{"formula": "gaseous Si(CF3)Cl3", "case": "name: trichloro(trifluoromethyl)silane", "xc": "G0W0@ωB97X-D3(BJ)//ωB97X-D3(BJ)", "remark": "not checked against measurements", "binding energy of occupied level 11 (counted from the highest, with levels of like energy grouped) [eV]": 20.4, "binding energy of occupied level 12 (counted from the highest, with levels of like energy grouped) [eV]": 20.5, "binding energy of occupied level 13 (counted from the highest, with levels of like energy grouped) [eV]": 23.8, "binding energy of occupied level 14 (counted from the highest, with levels of like energy grouped) [eV]": 26.1, "binding energy of occupied level 15 (counted from the highest, with levels of like energy grouped) [eV]": 27.1, "binding energy of occupied level 16 (counted from the highest, with levels of like energy grouped) [eV]": 38.4}
{"formula": "gaseous pyrrolidine", "xc": "G0W0@ωB97X-D3(BJ)//ωB97X-D3(BJ)", "remark": "not checked against measurements", "binding energy of occupied level 11 (counted from the highest, with levels of like energy grouped) [eV]": 23.2, "binding energy of occupied level 12 (counted from the highest, with levels of like energy grouped) [eV]": 24.1, "binding energy of occupied level 13 (counted from the highest, with levels of like energy grouped) [eV]": 28.5}
{"formula": "gaseous SiF(NMe2)", "case": "name: (dimethylamido)fluorosilicon", "xc": "G0W0@ωB97X-D3(BJ)//ωB97X-D3(BJ)", "remark": "not checked against measurements", "binding energy of occupied level 11 (counted from the highest, with levels of like energy grouped) [eV]": 21.2, "binding energy of occupied level 12 (counted from the highest, with levels of like energy grouped) [eV]": 23.5, "binding energy of occupied level 13 (counted from the highest, with levels of like energy grouped) [eV]": 28.2, "binding energy of occupied level 14 (counted from the highest, with levels of like energy grouped) [eV]": 36.4}